DFT results

- pristine InAs(110), O atom (in OH; bonded to H, and to In of the surface) of the adsorbed product of the step H2O → OH* + H* (H2O dissociates at a bond to H), 0.64 nm⁻² coverage: r²SCAN on r²SCAN+rVV10 geometries (remark: the product may have lower forms) Bader charge of O (ground state) -1.25 e, Bader charge of O (with the core hole, counting its charge) -0.77 e, adsorbate's gain of Bader electrons with the core hole (which overstates the charge transfer) 0.34
- amorphous Ga$_2$O$_3$ (a-Ga$_2$O$_3$), O atom (bonded to 3 Ga; 2.32 Å from the defect) at interstitial H (charge -1; as H on metal; nearest metals Ga at 1.5 Å, Ga at 2.6 Å, Ga at 3.4 Å, Ga at 3.4 Å and Ga at 3.5 Å): LAK on r²SCAN geometries (remark: such values missed their lab check; a learned potential made the glass; usually not the lowest form at this charge) quadrupole coupling C_Q of ¹⁷O 6.40 MHz
- decomposition of adsorbed Mo(NH)(PF$_3$)$_4$ to adsorbed Mo(PF$_3$)$_4$ and NH over the Mo/N-terminated (001) surface of β-Mo$_2$N: RPBE//rev-vdW-DF2 (remark: this method puts whole depositions too far uphill; a bond is so stretched that an adsorbate may be little more than its pieces) reaction energy (each species adsorbed separately) -0.66 eV
- OH-terminated m-HfO$_2$(001) (7.6 bridging OH nm⁻²), surface O atom (bonded to H and 2 Hf; accepting an H bond from O; 0.2 Å below the adsorbate-free surface's top heavy atom) beside reacted HF (split into F (on Hf) and H (on O)), 0.95 nm⁻² coverage: PBEsol ΔSCF on r²SCAN+rVV10 geometries (remark: its lab check passed, but had no case like this; other products may be lower) core-level O 1s binding energy (from the vacuum level of the adsorbate-free surface, calibrated to one measured line) 537.21 eV, core-level O 1s binding-energy shift (relative to the substrate's own line) 1.81 eV
- added sulfur atom in amorphous Ta$_{36}$Si$_{14}$N$_{50}$, in one cell, at the most stable site, with nearby atoms Ta 2.42, Ta 2.44, Ta 2.47, Ta 2.51, N 2.72, N 2.75, Si 2.76 Å away: r2SCAN meta-GGA (remark: a most stable site has a host atom moved to another place, and a lower one may have been missed; a learned potential made the glass) Bader charge of S -1.05 e, rough partial volume of S 14.3 Å³, largest displacement of a host atom (one of N) 2.61 Å
- Al$_{0.25}$Ga$_{0.75}$N(0001) with an overlayer of Al$_2$O$_3$, N dangling bond (backed by three Ga) with S in place of the N (charge 0; 0.5 Å into the Al0.25Ga0.75N from the interface at the N face (000-1) of Al0.25Ga0.75N; nearest its centre are S at 0.0 Å, Ga at 2.3 Å and Ga at 2.3 Å) in a stack: PBEsol on HSE06 geometries (remark: atoms' shifts narrowly missed their lab check; one small model of the interface; the glass has partly ordered) initial-state N 1s binding-energy shift caused by the defect (mean over 2 atoms 3.5 Å from the defect's centre) 0.12 eV
- AlSb (No. 216), point defect N$_{\mathrm{Sb}}$, net charge: -1, unpaired electrons: 1, free-carrier scattering omitted: r²SCAN + T-matrix and Boltzmann transport (remark: this method missed its lab check on dopants that give free carriers; the defect's scattering is probably a little low; leaves out scattering by the defect's spin or reorientation) lattice thermal conductivity at 300 K (1e17 defects/cm³) 62.5 W/(m K), lattice thermal conductivity at 300 K (1e18 defects/cm³) 60.2 W/(m K), lattice thermal conductivity at 300 K (1e19 defects/cm³) 47.4 W/(m K), lattice thermal conductivity at 300 K (1e20 defects/cm³) 23.4 W/(m K), lattice thermal conductivity at 300 K (1e21 defects/cm³) 8.21 W/(m K)
- regular Si–O bond near the interface of orthorhombic-phase HfO$_2$(100) on amorphous SiO$_2$, 0.6 Å into the amorphous SiO2 from interface 1, total charge 0, reaction: Si-O + H2 → Si-H + H-O: r²SCAN+rVV10 (remark: one path at one site in one model; may include a change elsewhere in the stack; not checked against measurements) energy of the initial state relative to the neutral site alone and H2 in the gas -0.16 eV, energy of the transition state relative to the neutral site alone and H2 in the gas 2.69 eV, energy of the final state relative to the neutral site alone and H2 in the gas 2.13 eV
- HCHO(ads) → CH$_2$(ads) + O(ads) on Mo(110) at a (CH$_3$)$_3$CN precoverage of 2.9 nm⁻², slab cell with a surface area of 1.75 nm²: rev-vdW-DF2 (remark: this method missed its lab check on clean surfaces' barriers; the clean surface's cell may differ in width) energy of the transition state less that on the clean surface, both relative to the gas 0.26 eV
- wurtzite AlN (P63mc), Cr on Al's site, charge 0, spin 3/2, about Cs symmetry, nucleus: N with 3 Al at 1.89 Å and 1 Cr at 1.97 Å, 1.97 Å from the atom with the most spin: PBEsol on HSE06 geometries isotropic ¹⁴N hyperfine coupling a -2.80 MHz, axial ¹⁴N hyperfine coupling b (A∥ = a + 2b) -0.81 MHz, quadrupole coupling eQVzz/h of ¹⁴N 0.81 MHz, net spin on the atom (in its Voronoi cell) 0.028 electrons
- InGaZnO4 (P2/m), N on O's site next to Si on Ga's site, with its cations ordered, on the O site with 2 Ga + 2 Zn neighbours at a mean 2.03 Å, net spin 1 μB at charge +1 and 0 μB at charge 0: HSE06 + one-dimensional multiphonon theory (remark: near or past the s-wave limit, so it only shows fast capture; such values missed their lab check badly, and real capture can be far faster) direct multiphonon capture cross-section at 450 K (hole capture at charge 0) 7.5e-15 cm²
- a-InGaZnO (In:Ga:Zn = 10:1:1), O atom (bonded to 3 In and 1 Zn; 3.02 Å from the defect) at an O vacancy holding one H (charge +1; as H on metal; the missing O was bonded to 3 In and 1 Zn; nearest metals In at 2.2 Å, In at 2.3 Å, Zn at 2.7 Å, In at 2.7 Å and Zn at 3.6 Å): LAK on r²SCAN geometries (remark: such values missed their lab check; a learned potential made the glass) quadrupole coupling C_Q of ¹⁷O -2.89 MHz
- TiN (No. 225), ordered alloy with chromium at a site fraction x = 1/8 on the titanium sublattice, neutral Ti7CrN8 cell of symmetry Fm-3m, in tension along [100], other stresses relaxed: GGA-PBEsol true tensile stress (at 12.5% tensile strain) 29.5 GPa, true tensile stress (at 15% tensile strain) 29.9 GPa, true tensile stress (at 17.5% tensile strain) 30.3 GPa, true tensile stress (at 20% tensile strain) 30.2 GPa, true tensile stress (at 22.5% tensile strain) 29.7 GPa
- bixbyite In$_2$O$_3$, point defect B$_{\mathrm{O}}$, q = +5, B relaxed into a vacancy–B_i-like complex, phonon–electron scattering omitted, n$_{def}$ = 1 × 10^20 cm^-3: r²SCAN + T-matrix and Boltzmann transport (remark: this method missed its lab check on dopants that give free carriers; the defect's scattering is probably a little low) mean phonon-defect scattering rate from the force-constant change alone (0.5 THz) 0.36 ns⁻¹, mean phonon-defect scattering rate from the force-constant change alone (1 THz) 6.0 ns⁻¹, mean phonon-defect scattering rate from the force-constant change alone (1.5 THz) 34 ns⁻¹, mean phonon-defect scattering rate from the force-constant change alone (2 THz) 130 ns⁻¹, mean phonon-defect scattering rate from the force-constant change alone (3 THz) 200 ns⁻¹, mean phonon-defect scattering rate from the force-constant change alone (4 THz) 180 ns⁻¹
- zinc-blende AlP (F-43m), interstitial B, charge +1, no free-carrier scattering, 1e20 defects/cm³, 300 K, relaxation-time approximation: r²SCAN + T-matrix and Boltzmann transport (remark: this method missed its lab check on dopants that give free carriers; the defect's scattering is probably a little low) phonon frequency (below which 50% of the heat is carried) 3.2 THz, phonon mean free path (below which 50% of the heat is carried) 94 nm
- the reaction CHCHCHCHC* → CCHCHCHC* + H* on Si-terminated Mo5Si3(110): harmonic transition-state theory on r²SCAN+rVV10//rev-vdW-DF2 (remark: the same calculation in rev-vdW-DF2 missed its lab check on barriers) log10 of the forward rate constant in s⁻¹ (200 °C) 7.3, log10 of the forward rate constant in s⁻¹ (300 °C) 8.4, log10 of the forward rate constant in s⁻¹ (400 °C) 9.3, log10 of the backward rate constant in s⁻¹ (300 °C, per site at unit coverages) 3.9
- borosilicate glass with four B to 15 Si (modelled as Si30B8O72), one NH3 molecule, at one cell's lowest site, centred 2.08 Å from the nearest atom of the undisturbed glass, closest contact N to B 1.64 Å, at rest: r²SCAN+rVV10 (remark: the glass is a bond-switching model) Bader charge of the molecule 0.07 e, longest bond length in the molecule 1.029 Å, largest displacement of an atom of the glass 0.38 Å, strain energy of the glass 1.37 eV
- amorphous In-Ga oxide (In:Ga = 1:2), O atom (bonded to 2 In and 1 Ga; 2.48 Å from the defect) at interstitial H (charge -1; as H on metal; nearest metals Ga at 1.6 Å, In at 1.9 Å, Ga at 2.9 Å, Ga at 3.3 Å and In at 3.6 Å): r2SCAN meta-GGA (remark: such values missed their lab check; a learned potential made the glass; usually not the lowest form at this charge) quadrupole coupling C_Q of ¹⁷O 5.95 MHz, field-gradient asymmetry η 0.59
- WF$_6$ on non-crystalline Si$_3$N$_4$ with surface densities of 4.3 F and 4.3 NH per nm², coverage 0.86 per nm², reacted: split into WF5 (on N) and F (on Si), 1 W-F bond opened: r²SCAN+rVV10 (remark: not checked against measurements; one small patch, and a learned potential made the glass; the surface is metastable, as it has a lower form; other products may be lower) reactive adsorption energy from the gas (negative if exothermic) -1.03 eV
- amorphous In-Ga-Zn oxide (In:Ga:Zn = 2:3:1), In atom (bonded to 5 O at 2.05 to 2.24 Å), defect-free, quenched sample 4: LAK on r²SCAN geometries (remark: such values missed their lab check, which had only other elements; a learned potential made the glass) quadrupole coupling C_Q of ¹¹⁵In 132 MHz
- antipolar orthorhombic (Pbca) Hf0.25Zr0.75O2 with Y on 6.25% of the cation sites and compensating vacancies on 1.56% of the O sites, stress-free, one quasi-random Zr23Hf7Y2O63 cell: HSE06 on r²SCAN+rVV10 geometries (remark: not checked against measurements) energy relative to the polar Pca21 phase -5.1 meV per formula unit
- splitting of CHNC* into CH* + CN* on the mixed aluminum/ruthenium-terminated RuAl(110) surface: RPBE//rev-vdW-DF2 (remark: not checked against measurements) reaction energy (each species adsorbed separately) -0.78 eV
- 4H-SiC (P63mc), N on C's site next to O on C's site, on the hexagonal site of C and the hexagonal site of C, net spin 0 μB at charge +3 and 1 μB at charge +2: r2SCAN meta-GGA (remark: the pair isn't bound at some charges; such energies were too low in their lab check) vertical emission energy if radiative (electron capture at charge +3) 0.92 eV, vertical photoionization energy (electron release from charge +2) 2.48 eV, vertical emission energy if radiative (hole capture at charge +2) 0.13 eV, vertical photoionization energy (hole release from charge +3) 1.69 eV
- Ni(EtCp) adsorbed on Ni/Si-terminated NiSi(111) precovered with 1.3 (EtCp) per nm², slab cell with a surface area of 1.54 nm²: rev-vdW-DF2 net Bader charge on the adsorbate -0.34 e, work function change on adsorption -0.12 eV, highest harmonic wavenumber of the adsorbate 3178 cm-1
- dimerized Si$_{0.5}$Ge$_{0.5}$(100)-(2×1) with all dimer atoms singly capped by hydrogen, etch step (*Ge)(*Si)SiH2 → the surface without it + SiH2(g) (SiH2 leaving; once the site has reacted with 1 H2), at the Si that starts bonded to H at 1.49, H at 1.49, Si at 2.35 and Ge at 2.39 Å, whose 2.39 Å bond breaks, whose 2.35 Å bond breaks, 1.22 nm² cell: RPBE//r²SCAN+rVV10 (remark: r2SCAN+rVV10 missed its lab check on barriers; no saddle was found; one random arrangement of the alloy) activation barrier 3.68 eV
- amorphous gallium-zinc oxide (1:1 Ga:Zn), Ga atom (bonded to 5 O; 2.61 Å from the defect) at interstitial H (charge -1; as a hydroxyl; nearest metals Zn at 2.6 Å, Ga at 2.6 Å, Zn at 2.7 Å, Zn at 2.8 Å and Ga at 2.9 Å): r2SCAN meta-GGA (remark: such values missed their lab check; a learned potential made the glass; metals trap two of the electrons) quadrupole coupling C_Q of ⁷¹Ga -12.2 MHz, field-gradient asymmetry η 0.43
- monoclinic ZrO$_2$, (Ge$_{\mathrm{Zr}}$ + Hf$_{\mathrm{Zr}}$) complex, charge -1, spin 1/2, about C1 symmetry, nucleus: Hf with 7 O at 2.04 to 2.27 Å, part of the defect, 3.06 Å from the atom with the most spin: HSE06 hybrid DFT (remark: this charge is never the stable one) net spin on the atom (in its Voronoi cell) 0.001 electrons
- Ir (No. 225), substitutional Pd (Ir site) at the 1/2⟨110⟩ dislocation of 60° character, b = 1/2⟨110⟩, ξ ∥ ⟨110⟩, (111) glide plane, defect repeated periodically every 8.1 Å along the line: GGA-PBEsol distance of its best site from the core's centre 3.6 Å
- CHCHC(ads) → CHC(ads) + CH(ads) on Al/Cu-terminated θ CuAl$_2$(101): harmonic transition-state theory on optB88-vdW//rev-vdW-DF2 (remark: the same calculation in rev-vdW-DF2 missed its lab check on barriers) log10 of the forward rate constant in s⁻¹ (200 °C) -2.4, log10 of the forward rate constant in s⁻¹ (300 °C) 0.3, log10 of the forward rate constant in s⁻¹ (400 °C) 2.2, log10 of the backward rate constant in s⁻¹ (300 °C, per site at unit coverages) 7.8
- Co(acac)* → Co* + acac* on the Co/Si-terminated CoSi$_2$(110) surface, acac: acetylacetonate: harmonic transition-state theory on RPBE//rev-vdW-DF2 (remark: the barrier may be too low, as DFT didn't follow the whole path) log10 of the forward rate constant in s⁻¹ (200 °C) 5.7, log10 of the forward rate constant in s⁻¹ (300 °C) 6.8, log10 of the forward rate constant in s⁻¹ (400 °C) 7.7, log10 of the backward rate constant in s⁻¹ (300 °C, per site at unit coverages) 0.4
- Rh(CH$_2$CHCH$_2$)(CO)$_2$* + O* -> Rh(CO)$_2$* + CH$_2$CH(CH$_2$)O* on Rh (100): rev-vdW-DF2 (remark: this method puts whole depositions too far uphill) reaction energy (each species adsorbed separately) 0.25 eV
- adsorbed SiH$_3$ on Si-terminated NiSi$_2$(111) carrying 8.7 pre-adsorbed Cl per nm², slab cell with a surface area of 1.15 nm²: rev-vdW-DF2 (remark: the surface itself rearranges; the layer rearranges into a higher form than its reference, and a lower one may exist; an adsorbed state may be short-lived) net Bader charge on the adsorbate 0.28 e, work function change on adsorption -0.25 eV, highest harmonic wavenumber of the adsorbate 2212 cm-1